Simulation summary

MoPI in P-6m2, no. 187 | r²SCAN | average DOS within approximately ±0.2 eV of the Fermi level 0.537 states/eV per atom | spin polarization around the Fermi energy 45.14 % | maximum site-projected spin moment 1.714 μ_B
PtPdNi2Si4 in Pm, +1% biaxial strain in the (100) plane | SCAN | average DOS within approximately ±0.2 eV of the Fermi level 0.268 states/eV per atom
melonite (nickel ditelluride) | r2SCAN+rVV10 | average DOS within approximately ±0.2 eV of the Fermi level 0.511 states/eV per atom | Fermi velocity averaged over the Fermi surface 5.845 10⁵ m/s
TiBiO3 in Pm-3m, no. 221, under 8 GPa pressure | GGA-PBE | average DOS within approximately ±0.2 eV of the Fermi level 0.451 states/eV per atom
Nb3TaAs2P2 in Cm, no. 8, +2% isotropic strain within the (001) plane | revPBE (remark: doubtful) | average DOS within approximately ±0.2 eV of the Fermi level 0.166 states/eV per atom
MoN (molybdenum mononitride) in P63/mmc, no. 194, +1.6% isotropic strain within the (0001) plane | GGA-PBE | average DOS within approximately ±0.2 eV of the Fermi level 0.393 states/eV per atom
TaAlSe2Te2, atomically thin sheet, uniaxial strain of -1.5% parallel to the shortest primitive vector | GGA-PBE | average DOS within approximately ±0.2 eV of the Fermi level 0.229 states/eV per atom | in-plane uniaxial stress (+ tensile, − compressive) -0.643 N/m
RuNiCu3 in I4mm, -2.4% biaxial strain in the (110) plane, other dimensions held | LAK | average DOS within approximately ±0.2 eV of the Fermi level 0.869 states/eV per atom